Simulation summary

When the gas-phase reaction Ru(EtCp)2 + C6H5OH → Ru(OC6H5)(EtCp) + EtCpH (second reactant: a molecular model of a phenolic hydroxyl; surface modeled: an oxidised carbon mask, or a resist; EtCpH: 1-ethylcyclopentadiene) is calculated with ωB97M-V//ωB97X-D3(BJ) (remark: not checked against measurements; the new group bends back onto the metal, which a surface may not allow), the enthalpy of reaction at 298 K is 226.8 kJ mol⁻¹, the ΔG of reaction at 100 °C and 1 bar is 219.3 kJ mol⁻¹, the ΔG of reaction at 200 °C and 1 bar is 217.6 kJ mol⁻¹, the ΔG of reaction at 300 °C and 1 bar is 215.9 kJ mol⁻¹ and the ΔG of reaction at 400 °C and 1 bar is 214.3 kJ mol⁻¹.
When an O atom (bonded to 2 In and 2 Zn; 3.56 Å from the defect) at interstitial H (charge -1; as a hydroxyl; nearest metals Ga at 2.5 Å, In at 2.7 Å, Zn at 3.0 Å, In at 3.4 Å and In at 3.5 Å) in amorphous InGaZnO$_{4}$ cooled from the melt at 270 K/ps is calculated with LAK on r²SCAN geometries (remark: such values missed their lab check; a learned potential made the glass; it may ionize in a larger cell; metals trap two of the electrons, and in HSE06 such forms are almost never as stable as charge +1), the nuclear quadrupole coupling constant C_Q of ¹⁷O is 1.97 MHz.
We ran CCSD(T)//ωB97X-D3(BJ) on the gas-phase dissociation BCl2(OEt) → BCl2 + OEt (remark: not checked against measurements; a structure keeps a stray imaginary mode) and found that its dissociation energy at 0 K is 5.87 eV.
When an O vacancy with one extra N atom near the interface between (001)-oriented bixbyite In$_{2}$O$_{3}$ and an amorphous Al$_{2}$O$_{3}$ overlayer (site in bixbyite In$_{2}$O$_{3}$, depth 0.0 Å, origin at interface 1) is calculated with DFT-HSE06 (remark: one site in one model; this method missed its lab check), the isotropic part of the 17O hyperfine tensor at the atom with the largest spin, charge state +3 is -39.7 MHz.
When the SiH$_{2}$F$_{2}$* ⟶ SiHF$_{2}$* + H* dissociation on the mixed Ru/Si-terminated (110) facet of RuSi (CsCl type) is calculated with rev-vdW-DF2 (remark: not checked against measurements), the ΔE$_{rxn}$ (species adsorbed separately) is 0.03 eV.
When the gas-phase dissociation WEtCl5⁺ (rearranged) → WCl5 + C2H5⁺ is calculated with ωB97M-V//ωB97X-D3(BJ) (remark: not checked against measurements), the 0 K dissociation energy is 1.67 eV.
We ran harmonic transition-state theory on rev-vdW-DF2 on the surface reaction SiI$_{2}$* → SiI* + I* on the Si-terminated PtSi(011) surface (axes b < a < c) (remark: this method missed its lab check on barriers) and found that its log₁₀ of the forward rate constant k$_{f}$ (s⁻¹) at 200 °C is 12.1, its log₁₀ of the forward rate constant k$_{f}$ (s⁻¹) at 300 °C is 12.1, its log₁₀ of the forward rate constant k$_{f}$ (s⁻¹) at 400 °C is 12.2, its common logarithm of the rate constant of the back reaction in s⁻¹ per site, at 300 °C and unit coverages is 7.8 and its base-10 logarithm of the reactive sticking coefficient at 300 °C is 0.0.
We ran rev-vdW-DF2 on NiCp2 adsorbed on bare RuAl(110) (coverage 1.00 per nm², intact) (remark: partly dissociated, with a bond stretched by over 18%) and found that its shortest Ni-Ru bond length between adsorbate and surface is 2.49 Å.
We ran RPBE//rev-vdW-DF2 on the elementary step CH$_{2}$NH* + * → CH$_{2}$N* + H* on Pt(111) and found that its activation energy from the adsorbed reactant is 1.32 eV and its E$_{TS}$ relative to the gas-phase reactant is 0.71 eV.
When a single Al adatom on bare β-Mo2N(001) is calculated with transition-state theory on r²SCAN+rVV10 with rev-vdW-DF2's prefactor (remark: this method missed its lab check on barriers; the slab's magnetism may be an artefact), the adatom hop rate per path along the easy diffusion direction at 25 °C is 0.0011 s⁻¹, the adatom hop rate per path along the easy diffusion direction at 100 °C is 1.7 s⁻¹, the adatom hop rate per path along the easy diffusion direction at 250 °C is 6900 s⁻¹ and the adatom hop rate per path along the easy diffusion direction at 400 °C is 700000 s⁻¹.
We ran HSE06 (partly with r²SCAN force constants) + T-matrix and Boltzmann transport on interstitial N in C in Fd-3m (neutral, 1 unpaired electron, 1e20 defects/cm³) (remark: the same calculation in r2SCAN missed its lab check; leaves out scattering by the defect's spin or reorientation; from a small supercell, whose images affect the defect strongly) and found that its κ$_{L}$ at 200 K is 2040 W/m·K, its κ$_{L}$ at 400 K is 707 W/m·K and its κ$_{L}$ at 600 K is 546 W/m·K.
We ran PBEsol + Boltzmann transport with a constant mean free path on pyrite-type platinum dibismuthide in Pa$\bar{3}$ (r2SCAN-optimized geometry) (remark: not checked against measurements; without dispersion, so weakly bound layers or chains may lie too far apart) and found that its transverse ordinary magnetoresistance Δρ/ρ$_{0}$ (three-axis mean, B × mean free path = 100 T·nm) is 4.6 %, its transverse ordinary magnetoresistance Δρ/ρ$_{0}$ (three-axis mean, B × mean free path = 1000 T·nm) is 130 %, its orbital Δρ/ρ (B ∥ I, three-axis average, Bℓ = 100 T nm) is 2.0 % and its orbital Δρ/ρ (B ∥ I, three-axis average, Bℓ = 1000 T nm) is 30 %.
When the gas-phase reaction Ni(EtCp)2 → Ni(EtCp) + EtCp is calculated with a collision-limit estimate on PBE0-D3(BJ) (remark: not checked against measurements), the log10 k$_{∞}$ (s⁻¹), upper bound, 200 °C is -17.2, the log10 k$_{∞}$ (s⁻¹), upper bound, 300 °C is -10.6 and the log10 k$_{∞}$ (s⁻¹), upper bound, 400 °C is -6.0.
When the $\mathrm{F_{i}}$–$\mathrm{F_{i}}$ center in bixbyite indium oxide (charge -1, spin 1/2, about C1 symmetry, nucleus: In with 6 O at 2.12 to 2.26 Å, 2.26 Å from the atom with the most spin) is calculated with DD-PBE0 on HSE06 geometries (remark: the isotropic part lacks core polarization), the A$_{iso}$(¹¹⁵In) is -59.7 MHz and the anisotropic ¹¹⁵In hyperfine interaction constant b (A∥ = a + 2b) is -1.96 MHz.
We ran transition-state theory on r²SCAN+rVV10 on the reaction Hf-O-H* + InMe3 → Hf-O-InMe2* + CH4 (next cycle's ligand exchange; following O-H* + HfCl4 → O-HfCl3* + HCl and then O-HfCl3* + H2O → O-HfCl2(OH)* + HCl and then O-HfCl2(OH)* + H2O → O-HfCl(OH)2* + HCl and then O-HfCl(OH)2* + H2O → O-Hf(OH)3* + HCl; the grafted Hf is bonded to one O and one OH of the surface) on OH-terminated α-cristobalite SiO$_{2}$(101), 4.9 single SiOH/nm² (periodic surface cell, 1.63 nm²) (remark: this method missed its lab check on barriers) and found that its log10 of the number of barrier crossings per second per free site from the gas at 1 Torr, 100 °C is 3.7, its log10 of the number of barrier crossings per second per free site from the gas at 1 Torr, 200 °C is 2.8, its log10 of the number of barrier crossings per second per free site from the gas at 1 Torr, 300 °C is 2.2, its log10 of the number of barrier crossings per second per free site from the gas at 1 Torr, 400 °C is 1.8, its log10[k(100 °C)/s⁻¹], starting from the adsorbed state is 5.0 and its log10[k(200 °C)/s⁻¹], starting from the adsorbed state is 6.5.
We ran B2GP-PLYP-D3(BJ)//ωB97X-D3(BJ) on the gas-phase dissociation ZrCl4(PMe3) → ZrCl4 + PMe3 (remark: not checked against measurements) and found that its dissociation energy at 0 K is 1.18 eV.